## Ge, copper at a substitutional site, at the measured lattice, charge -1, spin 1, about C3v symmetry, nucleus: Ge with 1 Cu at 2.31 Å and 3 Ge at 2.45 Å, 2.31 Å from the atom with the most spin
DFT-HSE06 results
remark: the ground state is unsure; probably depends on the cell's size; sensitive to the k-mesh; rough, as it's sensitive to the k-mesh; the isotropic part lacks core polarization
germanium-73 hyperfine tensor eigenvalue closest to zero: 5.59 MHz
⁷³Ge A-tensor principal component (second largest in magnitude): 5.59 MHz
⁷³Ge principal hyperfine coupling constant (largest in magnitude): 5.65 MHz

## zinc-blende SiGe [F-43m], Co on Si's site, an ordered alloy, charge 0, spin 1/2, about C3v symmetry, nucleus: Ge with 1 Co at 2.35 Å and 3 Si at 2.40 Å, 2.35 Å from the atom with the most spin
DFT-HSE06 results
remark: may be spin-contaminated; the isotropic part lacks core polarization
germanium-73 hyperfine tensor eigenvalue closest to zero: -26.7 MHz
⁷³Ge A-tensor principal component (second largest in magnitude): -26.7 MHz
⁷³Ge principal hyperfine coupling constant (largest in magnitude): -32.2 MHz

## rutile GeO2, germanium-site technetium, charge -1, spin 1, about D2h symmetry, nucleus: Ge with 6 O at 1.84 to 1.92 Å, 3.46 Å from the atom with the most spin, mean of 4 alike
DFT-HSE06 results
remark: the isotropic part lacks core polarization
germanium-73 hyperfine tensor eigenvalue closest to zero: -4.86 MHz
⁷³Ge A-tensor principal component (second largest in magnitude): -4.90 MHz
⁷³Ge principal hyperfine coupling constant (largest in magnitude): -5.45 MHz

## monoclinic ZrO2 [#14], zirconium-site strontium adjacent to zirconium-site germanium, charge -1, spin 1/2, about C1 symmetry, nucleus: Ge with 6 O at 1.85 to 2.05 Å, part of the defect, 2.92 Å from the atom with the most spin
DFT-HSE06 results
remark: this charge is never the stable one; the isotropic part lacks core polarization
germanium-73 hyperfine tensor eigenvalue closest to zero: 6.87 MHz
⁷³Ge A-tensor principal component (second largest in magnitude): 7.03 MHz
⁷³Ge principal hyperfine coupling constant (largest in magnitude): 7.57 MHz

## monoclinic Ga2O3, gallium-site zinc adjacent to gallium-site germanium, charge +1, spin 1/2, on the Ga site with 4 O at a mean 1.84 Å and the Ga site with 4 O at a mean 1.84 Å, about C1 symmetry, nucleus: Ge with 4 O at 1.74 to 1.78 Å, part of the defect, 4.73 Å from the atom with the most spin
DFT-HSE06 results
remark: the isotropic part lacks core polarization
germanium-73 hyperfine tensor eigenvalue closest to zero: 0.08 MHz
⁷³Ge A-tensor principal component (second largest in magnitude): 0.14 MHz
⁷³Ge principal hyperfine coupling constant (largest in magnitude): 0.15 MHz